Crystal & Space group & System & Theory & Volume [Å³/atom] \\
\hline
CdZnSeTe & P3m1 & uniaxially strained by +0.8% along [11$\bar{2}$0] & SevenNet-0 (machine-learned potential) & 30 \\